Computed values

Calculations on Ca3GaO (Pm-3m) with HSE12s yield a density of states within about 0.4 eV of the Fermi level of 0.467 states/eV per atom and a highest zone-centre vibration of the computed cell of 349.0 cm⁻¹.
Calculations on V3Mo2 (Fmmm) with MS2 yield a density of states within about 0.4 eV of the Fermi level of 1.072 states/eV per atom.
With DFT (LDA), we obtain for Pt3MoSe2Te6 (P3m1) a density of states within about 0.4 eV of the Fermi level of 0.475 states/eV per atom.
With vdW-DF3-opt2, we obtain for Mg3Hf3NiPd5 (Cmm2) (at 8 GPa) a density of states within about 0.4 eV of the Fermi level of 0.610 states/eV per atom.
With AM05, we obtain for WTiZrSnS8 (P-1) a density of states within about 0.4 eV of the Fermi level of 0.359 states/eV per atom.
Calculations on WC-type MoN (P-6m2) with DFT (PBEsol) yield a density of states within about 0.4 eV of the Fermi level of 0.536 states/eV per atom.
Calculations on ZrAgIn (Cmcm) with SG4 yield a density of states within about 0.4 eV of the Fermi level of 0.664 states/eV per atom.
With DFT (PBEsol), we obtain for L12 TiIr3 (Pm-3m) a density of states within about 0.4 eV of the Fermi level of 0.692 states/eV per atom, a shear modulus (Hill average) of 184.0 GPa, a Young's modulus (Hill average) of 465.1 GPa, an elastic constant C11 of 478.1 GPa, an elastic constant C12 of 253.7 GPa and an elastic constant C44 of 256.3 GPa.